Simulation summary

Formula & Space group & Case & Method & Remark & Bulk modulus [GPa] \\
\hline
MnO6SrW & P312 & - & r²SCAN & - & 110 \\
In3N6Sc2Y & P3m1 & - & SevenNet-l3i5 (machine-learned potential) & - & 175 \\
AuCrS2 & P2/c & - & GGA-PBEsol & not the ground state & 91 \\
Cd2CuV & P4/mmm & - & GGA-PBEsol & not the ground state & 96 \\
fluorite-type H2Pd & - & - & HSE & - & 167 \\
BrIrTe & P3m1 & - & vdW-DF & - & 28 \\
AlIn3N5Y & Imm2 & in the unit cell of ScIn3AlN5 & SevenNet-l3i5 (machine-learned potential) & - & 155 \\
ordered Cd0.4Hg0.6S0.8Se0.2 & Imm2 & - & MACE-MPA-0 (machine-learned potential) & - & 47 \\
Fe3MnNi7Pt & Pmmm & - & r²SCAN & - & 196 \\
CaInSn & P63/mmc & - & GGA-PBEsol & - & 44 \\
BiPSb2Sc4 & P-3m1 & - & MACE-MPA-0 (machine-learned potential) & - & 69 \\
CoH6NaZn & P312 & - & r²SCAN & - & 45 \\
ordered MnAl0.5In0.5 & P4/mmm & - & GGA-PBEsol & - & 124 \\
LiBa4Nb3O12 & Im-3m & - & GGA-PBEsol & - & 133 \\
TaRu4Ge3 & I4/mmm & - & PET-OMat-S (machine-learned potential) & - & 209 \\
ordered Zr2In0.5Ga0.5C & R-3m & - & PET-MAD-S 1.6 (machine-learned potential) & - & 115 \\